| Formula | Symmetry | Method | Remark | Magnetization M [μB per atom] |
|---|---|---|---|---|
| trigonal Fe2KO5Sb | P3, trigonal | r²SCAN+U | the magnetic order is undecided | 0.56 |